With harmonic transition-state theory on r²SCAN+rVV10//rev-vdW-DF2, we obtain for dissociation of adsorbed HCl into adsorbed Cl and H on Si-terminated NbSi2(10-12) precovered with 5.2 Cl per nm² (slab cell with a surface area of 1.53 nm²) (remark: the same calculation in rev-vdW-DF2 missed its lab check on clean surfaces' barriers; any barrier to entering the layer is left out) a log10 of the reactive uptake coefficient at 300 °C, excluding site blocking by the layer of -1.3.
With ωB97M-V//r²SCAN+rVV10, we obtain for the reaction O-H* + O-Mn(C5H5)* → (O)2Mn* + CpH (later ligand exchange; following O-H* + MnCp2 → O-Mn(C5H5)* + CpH; the grafted Mn is bonded to one O and one OH of the surface) on amorphous SiO2 with 4.1 OH per nm² (1.45 nm² cell) (remark: not checked against measurements; one patch of a glass that a learned potential made) a reaction energy to the separated products of 1.40 eV, a ΔE(ads. products), pre-desorption reaction energy of 0.11 eV and a product desorption energy of 1.30 eV.
With r²SCAN+rVV10, we obtain for a C atom (bonded to H and 2 C) of intact adsorbed Pt(MeCp)Me3 on clean Ru(0001) surface (surface coverage 0.99 nm⁻²) (remark: partly dissociated, with a bond stretched by over 18%; at best metastable, as a reacted form is lower) a bond length d(C-H) of 1.08 Å, a min. C-C bond distance of 1.36 Å, a max. C-C bond distance of 1.47 Å and a height h above the top non-H atom of the adsorbate-free slab of 3.5 Å.
With GGA-PBEsol, we obtain for the band of the antisymmetric B-H stretch of BH2 bonded to B (one mode per cell) at the reacting site after the step Si-H* + B2H6 → Si-B2H5* + H2 on (2×1)-reconstructed Si(100) surface with each dimer atom capped by a single H (1.2 nm² per periodic cell) (remark: not checked against measurements; the product may have lower forms; rough, from few k-points) an in-plane infrared intensity Ix + Iy per cell of 15 km/mol.
With r²SCAN, we obtain for Li on Ga's site next to Si on Ga's site in beta-Ga2O3 [C2/m] (in its lowest form at each charge) (remark: not checked against measurements) a relaxation volume ΔV_rel of the 0 charge state of -3.5 Å^3.
Calculations on an In atom (with a share of the trapped electrons; neighbours O at 2.14, 2.20, 2.33, 2.37 and 2.43 Å; nearest metal Zn at 2.90 Å; 1.94 Å from the defect) at an O vacancy (charge 0; the missing O was bonded to 2 In and 2 Zn; nearest metals Zn at 1.7 Å, In at 1.9 Å, In at 2.3 Å, Zn at 2.3 Å and Zn at 2.9 Å) in amorphous ternary oxide containing indium and zinc in a mole ratio of 1 to 5 with r²SCAN (remark: such values missed their lab check, which had only other elements; a learned potential made the glass; it may ionize in a larger cell) yield a C_Q (e²qQ/h) of ¹¹⁵In of 121 MHz and an EFG tensor asymmetry of 0.35.
With rev-vdW-DF2, we obtain for H2O on CO/Mo(321) at a precoverage of 9.0 CO/nm² (slab cell with a surface area of 1.11 nm²) (remark: the layer rearranges into a higher form than its reference, and a lower one may exist; the layer has a lower arrangement that the search missed; the search may have missed a lower arrangement of the layer) a minimum adsorbate–surface O–Mo distance of 2.19 Å and a d(O–H) in the adsorbate of 0.99 Å.
With RPBE//rev-vdW-DF2, we obtain for the reaction Rh(CH2CHCH2)3* + O* → Rh(CH2CHCH2)2* + CH2CHCH2O* on Rh(111) (remark: this method puts whole depositions too far uphill) a ΔrE for separately adsorbed species of -1.17 eV.
With r²SCAN+rVV10, we obtain for the band of the bend of OH bonded to Hf and two Zr (the higher in wavenumber of 2 such; one mode per cell) at the reacting site after the step O-HfCl3* + H2O → O-HfCl2(OH)* + HCl (earlier: HfCl4 binds at O-H and loses Cl as HCl) on hydroxylated monoclinic ZrO2(-111), with 4.5 bridging OH per nm² (1.3 nm² cell) (remark: not checked against measurements; the product may have lower forms) an IR intensity per cell from the dynamic dipole normal to the surface of 29 km/mol.
With RPBE//r²SCAN+rVV10, we obtain for the reaction Ni* + 2 Cl* + HI(g) → NiClI(g) + HCl(g) at the added Ni atom (originally bonded to 4 Cl) on NiCl2(10-14) with a single extra NiCl2 formula unit (1.44 nm² slab cell) (remark: r2SCAN+rVV10 missed its lab check on which materials etch; its electronic state is in doubt) a total reaction energy per atom removed of -0.06 eV.
With G0W0@ωB97X-D3(BJ)//ωB97X-D3(BJ), we obtain for gaseous TeH(NMe2) (name: (dimethylamido)hydridotellurium) (remark: not checked against measurements) a binding energy of occupied level 2 counted down from the HOMO, degenerate levels counted once of 9.0 eV, a binding energy of occupied level 3 counted down from the HOMO, degenerate levels counted once of 11.2 eV, a binding energy of occupied level 4 counted down from the HOMO, degenerate levels counted once of 12.9 eV, a binding energy of occupied level 5 counted down from the HOMO, degenerate levels counted once of 13.3 eV, a binding energy of occupied level 6 counted down from the HOMO, degenerate levels counted once of 14.1 eV and a binding energy of occupied level 7 counted down from the HOMO, degenerate levels counted once of 15.3 eV.
Calculations on HfO2:(Ca,Mo) in the polar Pca2₁ phase, on 3.12% and 3.12% of cation sites respectively (zero stress, single Hf30CaMoO64 SQS, single domain, axis 1 ∥ long axis, axis 3 ∥ P (fluorite reference)) with r²SCAN+rVV10 (remark: not checked against measurements) yield an e33 of -1.47 C/m², an e31 of -2.04 C/m², an e32 of -1.59 C/m², an e15 of -0.28 C/m² and an e24 of 0.67 C/m².
With LAK ΔSCF on r²SCAN geometries, we obtain for the O atom (of those within 4 Å) whose 1s level changes most at an O vacancy (charge +2) in non-crystalline In–Ga–Zn oxide with [In]:[Ga]:[Zn] = 1:1:4 (remark: not checked against measurements; a learned potential made the glass; without the cell's charged background, about 0.2 eV higher per unit of positive charge; some sites include a lasting rearrangement of the glass) a mean shift in O 1s core-electron binding energy (ΔCEBE) across 24 sites, measured from the oxygen average in the defect-free film of 0.40 eV, a ΔBE(O 1s) relative to the O mean in the defect-free film (min of 24 sites) of -0.69 eV, a highest O 1s core-level shift among 24 sites, relative to the mean O 1s binding energy of the defect-free film of 1.31 eV, an O 1s core-level shift (CLS) from the mean O 1s binding energy of the defect-free film, averaged over the 4 sites with 1 Ga and 3 Zn nearest neighbours of 0.62 eV, an O 1s core-level shift (CLS) averaged over the 5 sites with 1 In, 1 Ga and 1 Zn as bonded neighbours, referenced to the mean O binding energy in the defect-free film of 0.23 eV and a mean O 1s core-level binding-energy shift over the 4 sites bonded to 4 Zn (relative to the O mean in the defect-free film) of 0.33 eV.
Calculations on Mn ad-cluster of 6 atoms on Ir(111) (putative global minimum, unreacted with the surface) with r²SCAN+rVV10 (remark: this method missed its lab check) yield an energy gain per atom on clustering of isolated adatoms (positive if clustering is favorable) of 0.06 eV, an energy to remove one atom from the cluster as an isolated adatom of 0.16 eV, an E_bind per atom, free-atom reference (positive = stable) of 4.01 eV, a splitting energy into 4-atom + 2-atom adsorbed clusters of 0.39 eV and a splitting energy into 3-atom + 3-atom adsorbed clusters of 0.18 eV.
With r²SCAN+rVV10, we obtain for a C atom (in CHO2; bonded to H and 2 O) of reacted HCOOH (split into CHO2 (on Hf) and H (on N)) on aminated (001)-oriented monoclinic HfO2 with surface densities of 3.8 nm⁻² for bridging NH2 and 3.8 nm⁻² for bridging OH (surface coverage 0.95 nm⁻²) (remark: the surface is metastable, as it has a lower form; other products may be lower) a bond length d(C-H) of 1.10 Å, a shortest C–O bond length of 1.23 Å, a longest C–O bond of 1.29 Å and a height h above the top non-H atom of the adsorbate-free slab of 0.8 Å.
With r²SCAN, we obtain for a missing As atom with added F near the Al2O3-on-As-terminated-GaAs(001) interface (0.7 Å deep in GaAs, interface 1, top As-terminated GaAs(001)/Al2O3 interface) (remark: one site in one model; a metastable level in HSE06; its depth differs with its charge; the same calculation in HSE06 missed its lab check) a Fermi level position above the GaAs VBM where the stable charge state changes between +2 and +1 of 0.31 eV.
Calculations on the reaction Ge-Se + HF → Ge-F + H-Se of one molecule with one Ge-Se bond in glassy GeSe (site selected as typical, Ge–Se distance 2.4 Å, first shell of 4 Se for the attacked Ge and 2 Ge for the leaving Se, Ge–Se–Ge = 98°) with r²SCAN on r²SCAN+rVV10 geometries (remark: not checked against measurements; a learned potential made the glass) yield a ΔE(free molecule + empty glass → pre-reaction complex) of -0.10 eV.
Calculations on the fourth transition state in the aqueous cleavage of the Si-O bond of Si(OSiH3)F2-OSiH3 (a cluster model of SiO2) by F⁻ (6 further explicit waters, etchant at 1 mol/L, associative path; at this point: H transfer) with B3LYP-D4/C-PCM yield a Si–O(leaving group) distance of 1.857 Å and an imaginary frequency magnitude of 572 cm^-1.
Calculations on the reaction AsCl3(g) → AsCl2* + Cl* (dissociative adsorption; AsCl2 goes to the Ge rest atom and Cl to the Ge adatom) at an adatom and the nearest rest atom (bare Ge and bare Ge) on clean Ge(111)-2×2 adatom surface (in-plane supercell area 1.66 nm²) with r²SCAN+rVV10 (remark: not checked against measurements) yield an adsorption energy prior to reaction, negative for binding of -0.64 eV and a product energy referenced to the separated reactants of -1.86 eV.
Calculations on the V_{Zn} defect in sphalerite zinc selenide (M_tot = 0 μ_B at q = 0, M_tot = 1 μ_B at q = -1, metastable state at q = -1) with HISS (remark: this method missed its lab check) yield a (0/-) charge transition level above the VBM of 0.81 eV and a (0/-) charge transition level below the CBM of 2.05 eV.
With r²SCAN+rVV10, we obtain for the removal of one surface atom as AlI2(g) on I-adsorbed Al(100) (θ = 12.6 I/nm², initially adsorbate-free surface) (1.27 nm² slab cell) (remark: not checked against measurements; a lower structure may exist; a rebuilt layer, which a real surface needn't reach; an upper bound) an energy of removal at the most favourable site found, using surface ligands where any are needed of 1.67 eV.
With LAK ΔSCF on r²SCAN geometries, we obtain for an O atom (of a hydroxyl; neighbours Ga at 1.91 Å (which has 5 O), Zn at 1.94 Å (4 O); H at 0.975 Å; 0.97 Å from the defect) at interstitial H (charge +1; as a hydroxyl; nearest metals Zn at 2.3 Å, Ga at 2.4 Å, Ga at 2.9 Å, Zn at 3.0 Å and Ga at 3.1 Å) in amorphous Ga-Zn oxide (Ga:Zn = 2:1) (remark: a learned potential made the glass; includes a lasting rearrangement of the glass; without the cell's charged background, about 0.2 eV higher per unit of positive charge) an O 1s XPS binding energy shift vs. the mean over O atoms in the defect-free film of 1.32 eV.
With r²SCAN+rVV10, we obtain for the reaction GaCl3(g) → GaCl2* + Cl* (dissociative adsorption; GaCl2 goes to the Sb atom and Cl to the Al atom) at two bonded surface atoms (bare Al and bare Sb) on bare AlSb(110) surface (in-plane supercell area 1.61 nm²) a zero-point correction to E_ads before reaction of 0.03 eV.
Calculations on the Sb_{Sn}–N_{O} pair in rutile tin dioxide [P4_2/mnm, tetragonal] (lowest formation energy configuration for each q) with HSE (remark: not checked against measurements) yield an algebraically smallest eigenvalue of Pij, the elastic dipole tensor, in the 0 charge state (positive if the crystal expands) of -1.1 eV, an intermediate eigenvalue of the elastic dipole tensor in charge state 0 (positive for lattice expansion) of -1.1 eV and a largest principal value of the elastic dipole tensor in charge state 0 (positive for lattice expansion) of 0.1 eV.